First-principles data

Crystal, Space group, Case, Functional, Remark, Result
Al2 In3 P2 Sb3, R3m, -, PET-OMAD-S (machine-learned potential), -, elastic constant C44 19.71 GPa; Poisson's ratio (Hill average) 0.313; Vickers hardness (empirical estimate) 3.340 GPa; longitudinal speed of sound in a polycrystal 4.109 km/s; transverse speed of sound in a polycrystal 2.143 km/s; elastic Debye temperature 233.8 K
BaSrBi2S5, Cm, +1.2% shear strain between [100] and [010], r2SCAN, -, mean distance to the nearest neighbour 2.816 Å; shortest distance from Sr to its first shell of neighbours 2.989 Å; longest distance from Sr to its first shell of neighbours 3.294 Å
tantalum zirconium tungsten silicide (TaZrWSi₆), Fmm2, -, PBEsol, -, density of states within about 0.2 eV of the Fermi level 0.229 states/eV per atom; shear modulus (Hill average) 139.3 GPa; Young's modulus (Hill average) 332.9 GPa; Poisson's ratio (Hill average) 0.195; longitudinal speed of sound in a polycrystal 6.826 km/s; transverse speed of sound in a polycrystal 4.201 km/s
tantalum chromium carbide (TaCrC), P3m1, -, PBEsol, -, lowest optical phonon at the zone centre (negative if imaginary) 202.4 cm⁻¹
C1 N2 Zr4, I4/mmm, -, optB86b-vdW, doubtful: it includes the strain energy of another functional's geometry, formation energy -1.4 eV per atom
C1 Mo3 N1 Ti1, Imm2, -, HSE06, -, density of states within about 0.2 eV of the Fermi level 0.380 states/eV per atom
Ga4 La2 Mg1 Ni4 Sc1, C2/m, -, N12, -, volume 18 Å³ per atom
S, Cmme, at 0.5 GPa, r2SCAN+D3(BJ), -, lowest optical phonon at the zone centre (negative if imaginary) 72.68 cm⁻¹